DFT results

## the reaction Cu(dmap)2* → Cu(CH3N(CH3)CH2CH(CH2)O)(dmap)* + H* on Al-terminated θ-CuAl2(001) precovered with 5.5 CH3 per nm², 1.83 nm² cell, dmap: 1-dimethylamino-2-propoxide
rev-vdW-DF2 results
remark: this method missed its lab check on clean surfaces' barriers; the surface itself rearranges; the layer rearranges into a higher form than its reference, and a lower one may exist
energy barrier for the surface reaction from the adsorbed initial state: 1.66 eV
transition-state energy relative to the gas-phase reactant: -1.97 eV